DFT results

Formula, Symmetry, Case, Functional, Remark, Result
urea phase IV (CH4N2O), -, at 0.5 GPa, AK13, doubtful, hole eff. mass (directional harmonic avg.) 3.780 m0
Y5C, "R-3m, #166", +1.2% uniaxial strain along [1-100], DFT (PBEsol), -, density of states within about 0.2 eV of the Fermi energy 1.083 states/eV per atom; strain energy per atom 0.966 meV atom⁻¹; σ_uniaxial (tensile > 0) 1.059 GPa
perfluoromethane (CF4), "Fdd2, #43", -, HSE06+D3, -, computed electronic band gap 11.65 eV
TaMoN2, "P-6m2, #187", -, DFT (PBEsol), -, elastic tensor component C13 218.7 GPa; elastic tensor component C33 770.1 GPa; elastic tensor component C44 160.3 GPa; VRH Poisson's ratio 0.268; isotropic aggregate VP 7.165 km/s; polycrystalline transverse sound velocity 4.032 km/s